Task: estimate the vdW-DF3-opt2 result for Sn$_{2}$Te$_{3}$ (Pnma, No. 62).
Answer: E$_{form}$ -0.17 eV atom⁻¹